Compound	Symmetry	System	Method	Remark	Result
V2ZnAl	P4/mmm, tetragonal	(110)-oriented surface, 7.3 Å thick layer	PBE	-	work function 3.7 eV
PtNiSi2	P4mm, tetragonal	neutral Si vacancy (V_Si) (next to 2 Ni, 4 Pt and 4 Si), supercell size: 32 atoms, reference: pure elements	MACE-MPA-0 (machine-learned potential)	-	formation energy 0.9 eV
1T-HfSe2	P-3m1	sheet, 2 layers	PBE+D3(BJ)	-	ionization energy 5.4 eV
lanthanum lutetium oxide	P3m1, trigonal	substitutional Ca impurity at the Lu site (Ca_Lu), sublattice concentration 1/6	PBE	doubtful	net spin moment of the cell 0.033 μB; largest spin moment on one atom 0.003 μB
BaPbTi2O6	I4mm, tetragonal	-	PBEsol	-	calculated band gap 1.9 eV
TaNbO5	P2_1/m, monoclinic	(010)-oriented surface, 7.7 Å thick layer	PBE	-	ionization energy 6.5 eV
InFe3O4Cl4	-	free-standing 2D crystal	PBE	not the ground state	work function 6.4 eV
CdSe	Fm-3m	(001) surface, 14.3 Å film	LDA	doubtful	density of states within about 0.2 eV of the Fermi level 0.203 states/eV per atom
Sb4Se3S3	P2/m	sheet, 1 layer	PBE+D3(BJ)	-	ionization energy 5.5 eV
Ta2N2SeS	P4mm	-	r2SCAN	-	bulk modulus 206 GPa
Al3As2Sb	P3m1, trigonal	neutral Al vacancy (V_Al) (site 3 of 6), supercell size: 48 atoms, reference: pure elements	LDA	doubtful: it includes the strain energy of another functional's geometry	formation energy 3.4 eV
Fe	I4/mmm	neutral Fe interstitial, 32-atom cell, from the pure elements	PET-OMat-S (machine-learned potential)	doubtful	formation energy 4.4 eV